Computed values

ordered In₀.₂₅Ga₀.₁₂₅Al₀.₆₂₅N (Cm, monoclinic), neutral vacant nitrogen site (Va(N)) (site 8 of 8), cell size N_atoms = 32 by DFT-LDA (remark: doubtful) => total magnetization of the cell 0.464 Bohr magnetons, highest spin moment of any atom 0.139 Bohr magnetons
MnNi3Zn2 (P-3m1), Al substituting for Ni (next to 1 Mn and 7 Zn), 1 in 18 by r2SCAN meta-GGA (remark: doubtful) => total magnetization of the cell 30.17 Bohr magnetons
MnO2 (Pnnm), neutral Mn vacancy, 24-atom cell by HISS => total magnetization of the cell 3 Bohr magnetons, highest spin moment of any atom 2.681 Bohr magnetons
W2Mo2STe7 (P3m1), neutral Te vacancy (site 6 of 7), 36-atom cell by SOGGA => total magnetization of the cell 1.98 Bohr magnetons, highest spin moment of any atom 0.575 Bohr magnetons
NiMnCa₃O₆ (R3̄c, rhombohedral), neutral manganese-on-nickel antisite defect (Mn(Ni)), cell size N_atoms = 44 by r2SCAN meta-GGA (remark: not the ground state) => total magnetization of the cell 23 Bohr magnetons, highest spin moment of any atom 4.293 Bohr magnetons
MgK₂Cl₂I₂ (I4/mmm, tetragonal), neutral hydrogen in an interstitial position (Hᵢ), cell size N_atoms = 35 by r2SCAN+D4 => total magnetization of the cell 1 Bohr magnetons, highest spin moment of any atom 0.753 Bohr magnetons
In8P3As5 (P3m1), neutral As vacancy (site 4 of 5), 48-atom cell by GGA-PBEsol (remark: doubtful) => total magnetization of the cell 0.333 Bohr magnetons, highest spin moment of any atom 0.027 Bohr magnetons
brownmillerite Al₂Ca₂O₅, mercury-for-aluminum substitution (Hg(Al)) (4-fold site), sublattice concentration 1/8 by DFT-LDA (remark: doubtful: the moment doesn't fit the electron count, so bands are partly filled on this k-mesh) => total magnetization of the cell 0.777 Bohr magnetons, highest spin moment of any atom 0.091 Bohr magnetons
AgBC₄N₄ (P4̄3m, cubic), zinc-for-silver substitution (Zn(Ag)), dopant: Zn, 14.3% by GGA-PBEsol => total magnetization of the cell 1 Bohr magnetons, highest spin moment of any atom 0.040 Bohr magnetons
K2AuAgO4 (Amm2), neutral Au vacancy, 32-atom cell by WC => total magnetization of the cell 2.974 Bohr magnetons, highest spin moment of any atom 0.600 Bohr magnetons
Co₂AsO₄Cl (P2₁/m, monoclinic), silicon-for-arsenic substitution (Si(As)), sublattice concentration 1/4 by vdW-DF-cx => total magnetization of the cell 25 Bohr magnetons, highest spin moment of any atom 2.651 Bohr magnetons
VTiZr₂S₈ (P3̄m1, trigonal), arsenic-for-sulfur substitution (As(S)) (site 1 of 4), sublattice concentration 1/24 by r2SCAN+D3(BJ) (remark: doubtful: the moment doesn't fit the electron count, so bands are partly filled on this k-mesh) => total magnetization of the cell 3.225 Bohr magnetons, highest spin moment of any atom 1.313 Bohr magnetons
pyrite-type SiN₂, beryllium-for-nitrogen substitution (Be(N)), sublattice concentration 1/32 by BLYP+U => total magnetization of the cell 1 Bohr magnetons, highest spin moment of any atom 0.220 Bohr magnetons
ScCsS₂ (R3̄m, rhombohedral), lead-for-scandium substitution (Pb(Sc)), sublattice concentration 1/7 by r2SCAN meta-GGA => total magnetization of the cell 1 Bohr magnetons, highest spin moment of any atom 0.152 Bohr magnetons
Mo2S2SeTe, As substituting for S (site 2 of 2) in a sheet, 12.5% As by DFT-LDA => total magnetization of the cell 0.973 Bohr magnetons, highest spin moment of any atom 0.301 Bohr magnetons
orthorhombic MgSiN2 (Pna21), Sb substituting for Mg, 12.5% Sb by r2SCAN meta-GGA => total magnetization of the cell 1 Bohr magnetons, highest spin moment of any atom 0.210 Bohr magnetons
TaO₂F (Imma, orthorhombic), neutral vacant tantalum site (Va(Ta)), cell size N_atoms = 32 by GGA-PBEsol (remark: doubtful: the cell isn't fully relaxed) => total magnetization of the cell 1 Bohr magnetons, highest spin moment of any atom 0.578 Bohr magnetons
Nb3Ni5Sb5 (C2), neutral Ni-on-Nb antisite (site 2 of 2), 26-atom cell by DFT-LDA (remark: doubtful) => total magnetization of the cell 0.302 Bohr magnetons, highest spin moment of any atom 0.128 Bohr magnetons
kagome-staircase V₂Ni₃O₈, titanium-for-vanadium substitution (Ti(V)), sublattice concentration 1/4 by r2SCAN meta-GGA => total magnetization of the cell 11 Bohr magnetons, highest spin moment of any atom 1.625 Bohr magnetons
spinel Ni₂GeO₄, copper-for-germanium substitution (Cu(Ge)), sublattice concentration 1/8 by GGA-PBEsol => total magnetization of the cell 29 Bohr magnetons, highest spin moment of any atom 1.552 Bohr magnetons
SrCuF4 (I4/mcm), neutral Sr vacancy, 24-atom cell by r2SCAN meta-GGA (remark: doubtful) => total magnetization of the cell 2 Bohr magnetons
SiO2 (Ibam), Ir substituting for Si (site 1 of 2), 8.33% Ir by GGA-PBEsol => total magnetization of the cell 1 Bohr magnetons, highest spin moment of any atom 0.445 Bohr magnetons
Sc₂MgGeO₆ (R3, rhombohedral), zirconium-for-scandium substitution (Zr(Sc)) (site 1 of 2), sublattice concentration 1/14 by r2SCAN meta-GGA => total magnetization of the cell 1 Bohr magnetons, highest spin moment of any atom 0.286 Bohr magnetons
GaIn₆P₄As₃ (Cm, monoclinic), neutral arsenic-on-indium antisite defect (As(In)) (site 5 of 6), cell size N_atoms = 42 by DFT-LDA => total magnetization of the cell 0.099 Bohr magnetons, highest spin moment of any atom 0.029 Bohr magnetons